Q: What does DD-r2SCAN give for a V(C)-Sc(Si) pair in 4H-SiC (most stable geometry for each charge state) (remark: not checked against measurements)?
A: The defect relaxation volume for q = 0 is 5.0 Å³, the dE_f/dε for biaxial strain in the (001) plane, tension positive, q = 0 is -94 meV/%, the strain derivative of the defect formation energy for uniaxial stress along [100] (tensile strain positive), charge state 0, minimum over defect orientations is -70 meV/% and the highest slope of formation energy vs. tensile strain among defect orientations, uniaxial stress along [100], charge 0 is 28 meV/%.

Q: What does HSE give for a N(i)-Fe(Ga) pair in alpha-GaN (most stable geometry for each charge state) (remark: not checked against measurements)?
A: The defect relaxation volume for q = 0 is 10.7 Å³, the dE_f/dε for biaxial strain in the (001) plane, tension positive, q = 0 is -98 meV/%, the strain derivative of the defect formation energy for uniaxial stress along [100] (tensile strain positive), charge state 0, minimum over defect orientations is -49 meV/% and the highest slope of formation energy vs. tensile strain among defect orientations, uniaxial stress along [100], charge 0 is -2 meV/%.

Q: What does DD-r2SCAN give for Sc on Hf's site next to interstitial H in HfO2 (Pca21) (in its lowest form at each charge) (remark: not checked against measurements)?
A: The defect relaxation volume for q = 0 is 1.6 Å³, the dE_f/dε for biaxial strain in the (001) plane, tension positive, q = 0 is -17 meV/% and the formation energy change per unit tensile strain under [100] uniaxial stress, defect charge 0 is -5 meV/%.